1. amorphous In-Ga-Zn oxide (In:Ga:Zn = 4:2:3), O atom (neighbours In at 2.12 Å (which has 5 O), In at 2.16 Å (4 O), In at 2.22 Å (6 O), In at 2.47 Å (6 O); 2.79 Å from the defect) at an O vacancy (charge +1; the missing O was bonded to 3 In and 1 Zn; nearest metals Zn at 2.0 Å, In at 2.1 Å, In at 2.6 Å, In at 3.1 Å and Zn at 3.6 Å): LAK on r²SCAN geometries (remark: a learned potential made the glass; it may ionize in a larger cell; this form is never the stable one in HSE06) net s spin on the atom (in its PAW sphere) 0.012 electrons, net p spin on the atom (in its PAW sphere) 0.069 electrons